Task: estimate the rev-vdW-DF2 result for the surface reaction MoOCl4_ads → MoCl4_ads + O_ads on Mo(110) with 23.2 × 10¹⁴ cm⁻² of preadsorbed B (supercell area of 1.12 nm²) (remark: this method missed its lab check on clean surfaces' barriers; an adsorbed state may be short-lived; an earlier saddle may be higher).
Answer: activation barrier from the adsorbed reactant 1.01 eV

Q: What does optB88-vdW//rev-vdW-DF2 give for the reaction Ru(CH2CHCHCH2)(PhEt)* → Ru(CH2CHCHCH2)* + PhEt* on Ru(0001) precovered with 10.1 H per nm² (1.59 nm² cell, PhEt: ethylbenzene) (remark: the same calculation in rev-vdW-DF2 missed its lab check on clean surfaces' barriers; the barrier may be far too high, as the path may not begin at the reactant's lowest pose; the search may have missed a lower arrangement of the layer)?
A: The activation barrier from the adsorbed reactant is 0.41 eV and the energy of the transition state relative to the gas-phase reactant is -2.34 eV.